formula & system & method & mean bond length from Ag to the ligand's carboxyl O [Å] & mean bond length from Ag to hydroxide [Å] & number of hydrogen bonds donated to the outer waters & number of hydrogen bonds accepted from the outer waters \\
\hline
aqueous species Ag(C$_2$H$_3$O$_2$)(OH)⁻ & linear, singlet, ligand bound by 1 carboxyl O; ligand, in any protonation state: acetate & B3LYP-D4/C-PCM with 12 explicit outer waters & 2.125 & 2.112 & 0.00 & 6 \\